Computed values

## Sr₂Ti₂Bi₂OF₂ in I4/mmm, No. 139
BEEF-vdW results
DOS near EF (about ±0.2 eV): 0.415 states/eV per atom

## Mg₂Ag₃In(010) slab in Cmmm, No. 65, 20.8 Å thick film
HSE06 results
DOS near EF (about ±0.2 eV): 0.250 states/eV per atom

## CrRh5 in P-62m
vdW-DF3-opt2 results
DOS near EF (about ±0.2 eV): 1.173 states/eV per atom

## Co₃PtNi₂, thin (100)-oriented layer, ca. 11 Å thick, in the ordered crystal's own setting, outermost Ni sites occupied by Cu
r²SCAN results
DOS near EF (about ±0.2 eV): 0.908 states/eV per atom
spin polarization around the Fermi energy: -68.03 %
largest local magnetic moment (spin contribution): 2.060 μB

## RhPd, thin (0001)-oriented layer, approximately 9 Å in thickness, {0001}-oriented with respect to the parent hexagonal axes
PBEsol results
DOS near EF (about ±0.2 eV): 1.666 states/eV per atom

## TlCuF3 in I4/mcm
r2SCAN+rVV10+SOC results
DOS near EF (about ±0.2 eV): 0.255 states/eV per atom

## Nb₂VAu(110) slab in P4/mmm, No. 123, 11.4 Å thick film
LDA results
remark: doubtful
DOS near EF (about ±0.2 eV): 0.937 states/eV per atom

## Sc₅PdGa₄(101) slab in P4/mmm, No. 123, 13.0 Å thick film
r²SCAN results
DOS near EF (about ±0.2 eV): 0.604 states/eV per atom